First-principles data

pristine W(110), C atom (bonded to H, 2 C and Ru; one of 4 alike) of intact adsorbed Ru(EtCp)2, adsorption density 0.88 nm⁻² by r2SCAN on r2SCAN+rVV10 geometries (remark: partly dissociated, with a bond stretched by over 18%; a charge-transfer final state, so the main line may lie higher) => C Bader charge (core-hole state, incl. hole charge) -1.26 e, screening electrons gained by the adsorbate with the core hole (Bader count, which overstates charge transfer) 0.83
bare, unpassivated (110) In0.5Ga0.5As, C atom (bonded to H and 2 O) of intact adsorbed HCOOH, adsorption density 0.69 nm⁻² by r2SCAN on r2SCAN+rVV10 geometries (remark: the alloy is an ordered stand-in; less sure, as electrons probably drifted into a level that the hole pulls down) => C Bader charge (core-hole state, incl. hole charge) 0.43 e, screening electrons gained by the adsorbate with the core hole (Bader count, which overstates charge transfer) 0.74
4H-carborundum, complex of an oxygen atom occupying a carbon lattice site and a titanium atom occupying a silicon lattice site, 4H polytype, charge +2, on the C site with 4 Si at 1.88 to 1.90 Å and the Si site with 4 C at 1.88 to 1.89 Å, atom: C with 3 Si at 1.87 to 1.88 Å and 1 Ti at 1.97 Å, 2.0 Å from the defect by r²SCAN => net Bader charge on C in the ground state -2.44 e, Δq_Bader(C) relative to the pristine bulk 0.29 e
hydroxylated α-Al2O3(0001), with 15.3 bridging OH per nm², C atom (in a molecule with no bond to the surface; bonded to 3 H and N; one of 10 alike) of intact adsorbed Ta(NMe2)5, coverage 0.73 per nm² by r2SCAN on r2SCAN+rVV10 geometries => C Bader charge (ground state) 0.41 e, C Bader charge (core-hole state, incl. hole charge) -0.74 e, screening electrons gained by the adsorbate with the core hole (Bader count, which overstates charge transfer) 0.05, peak-to-peak variation of the initial-state carbon 1s shift among like atoms 0.51 eV